Compound, System, Functional, Remark, Result
"HfCp2Me2 adsorbed on W(110), with half a layer of O in threefold hollows (2×1)", "molecular adsorbate, areal density 0.88 nm⁻²", r²SCAN+rVV10, "at best metastable, as a reacted form is lower in r2SCAN+rVV10", net Bader charge on the adsorbate 0.24 e; work function change on adsorption -2.00 eV
"Hf(MeCp)2Me(OMe) adsorbed on TiN(111), with a full layer of O in the places of the next N, and H on one O in three", "molecular adsorbate, areal density 0.62 nm⁻²", r²SCAN+rVV10, an idealized termination, net Bader charge on the adsorbate 0.05 e; work function change on adsorption -0.07 eV
MoO(CH3)Cl on Mo(110), -, rev-vdW-DF2, "some starts fell apart, so it may be short-lived", net Bader charge on the adsorbate -1.54 e; work function change on adsorption (one adsorbate per 1.12 nm²) -0.49 eV; highest harmonic wavenumber of the adsorbate 2981 cm-1
"adsorbed H atom on O-precovered Ru(10-15), O precoverage 13.3 × 10¹⁴ cm⁻²", lateral cell area: 1.35 nm², rev-vdW-DF2, "the layer rearranges into a higher form than its reference, and a lower one may exist; the search may have missed a lower arrangement of the layer", net Bader charge on the adsorbate -0.15 e; work function change on adsorption -0.12 eV; highest harmonic wavenumber of the adsorbate 1458 cm-1
MoO2Cl2 adsorbed on bare C54-TiSi2(001), "coverage 0.64 per nm², intact", r²SCAN+rVV10, "partly dissociated, with a bond stretched by over 18%; the thin slab distorts; the surface is metastable, as it has a lower form; at best metastable, as a reacted form is lower in r2SCAN+rVV10", net Bader charge on the adsorbate -2.80 e; work function change on adsorption 0.47 eV
"InMe3 adsorbed on dried amorphous SiO2, with strained, exposed Si and 1.4 free OH per nm²", "molecular adsorbate, areal density 0.69 nm⁻²", r²SCAN+rVV10, "one small patch, and a learned potential made the glass; the surface is metastable, as it has a lower form; at best metastable, as a reacted form is lower in r2SCAN+rVV10", net Bader charge on the adsorbate 0.01 e; vacuum level shift on adsorption 0.09 eV
Zr(NMe2)4 adsorbed on bare α-Al2O3(0001), "coverage 0.73 per nm², intact", r²SCAN+rVV10, -, net Bader charge on the adsorbate -0.15 e; vacuum level shift on adsorption -0.69 eV
(3-aminopropyl)triethoxysilane adsorbed on amorphous HfO2 with 6.7 OH per nm², "molecular adsorbate, areal density 0.42 nm⁻²", r²SCAN+rVV10, "one small patch, and a learned potential made the glass", net Bader charge on the adsorbate 0.09 e; vacuum level shift on adsorption -0.62 eV
ethylene glycol adsorbed on bare Cu(111), "molecular adsorbate, areal density 1.14 nm⁻²", r²SCAN+rVV10, -, net Bader charge on the adsorbate -0.02 e; work function change on adsorption -0.61 eV
P2 on Ir(111), -, rev-vdW-DF2, -, net Bader charge on the adsorbate 0.39 e; work function change on adsorption (one adsorbate per 1.03 nm²) -0.27 eV; highest harmonic wavenumber of the adsorbate 361 cm-1
"RuCpEt(CO)2 adsorbed on bare θ-TaN(0001), ending in Ta", "molecular adsorbate, areal density 1.12 nm⁻²", r²SCAN+rVV10, "the surface is metastable, as it has a lower form; at best metastable, as a reacted form is lower in r2SCAN+rVV10", net Bader charge on the adsorbate -3.10 e; work function change on adsorption -1.65 eV
SiN adsorbed on Ni/Si-terminated NiSi(111), -, rev-vdW-DF2, -, net Bader charge on the adsorbate -1.41 e; work function change on adsorption (one adsorbate per 1.16 nm²) -0.11 eV; highest harmonic wavenumber of the adsorbate 672 cm-1
AlH3(N(CH3)3) adsorbed on Al/Ni-terminated NiAl(110) precovered with 1.2 acac per nm², "1.64 nm² cell, acac: acetylacetonate", rev-vdW-DF2, -, net Bader charge on the adsorbate 0.37 e; work function change on adsorption -0.55 eV; highest harmonic wavenumber of the adsorbate 3043 cm-1
SiCl2F* on tetragonal MoSi2(110) (Mo/Si termination), -, rev-vdW-DF2, -, net Bader charge on the adsorbate -0.64 e; work function change on adsorption (one adsorbate per 1.25 nm²) 0.56 eV; highest harmonic wavenumber of the adsorbate 830 cm-1